| Compound | Case | Functional | Remark | Hf 4f7/2 binding energy (referenced to the vacuum level of the adsorbate-free surface, calibrated to one measured line) [eV] |
|---|---|---|---|---|
| hydroxylated monoclinic HfO2(001), with 7.6 bridging OH per nm² | surface Hf atom (bonded to 6 O, and to N of the adsorbate; 0.9 Å below the adsorbate-free surface's top heavy atom) beside the adsorbed product of the step O-H* + Hf(NMe2)4 → O-Hf(NMe2)3* + HNMe2, coverage 0.95 per nm² | PBEsol ΔSCF on r²SCAN+rVV10 geometries | its lab check passed, but had no case like this; its calibration, in a metal, may not carry over; the product may have lower forms; less sure for a transition metal in a compound | 20.95 |